Calculated properties

crystal & case & functional & remark & migration energy for long-range transport measured from the global-minimum site, charge state +1 [eV] \\
\hline
H_i in amorphous InGaZnO$_4$ with a low mass density of 5.24 g/cm³ & average over samples & DD-PBE0 & a learned potential made the glass; the activation energy is too high, to judge by measurements & 1.38 \\